DFT results

triclinic La2Sn3 in P-1 by r²SCAN (remark: another defect is cheaper) -> energy cost of the most favourable interchange of two atoms of different species 2.24 eV
ilmenite-type MnGeO3 by r2SCAN+U -> energy cost of the most favourable interchange of two atoms of different species 3.22 eV
GeSiTe3 in P-31m by r2SCAN+rVV10 -> energy cost of the most favourable interchange of two atoms of different species 0.34 eV
orthorhombic ZrPtGe in Pnma by r²SCAN -> energy cost of the most favourable interchange of two atoms of different species 2.53 eV